| Crystal | Functional | Remark | Lowest hopping diffusion barrier [eV] |
|---|---|---|---|
| a single Cu adatom on Cu(111) under 3% of biaxial compression | r²SCAN+rVV10 in VASP | not checked against measurements | 0.042 |
| a single Ru adatom on two layers of pseudomorphic Ir on Ru(0001) | RPBE | not checked against measurements; functionals disagree on its spin; the added element's arrangement is assumed | 0.360 |
| a single W adatom on one layer of pseudomorphic Nb on Ta(110) | r²SCAN+rVV10 | not checked against measurements; the added element's arrangement is assumed | 0.570 |
| isolated W adatom on W(110) biaxially stretched by 3% | RPBE | not checked against measurements | 0.964 |
| lone Rh ad-atom on Mo(110) | DFT (PBEsol) | the same calculation in r2SCAN+rVV10 missed its lab check on barriers | 0.668 |
| a single Ru adatom on Co(0001) with Mo in a quarter of its top layer | RPBE | not checked against measurements; functionals disagree on its spin; the added element's arrangement is assumed | 0.209 |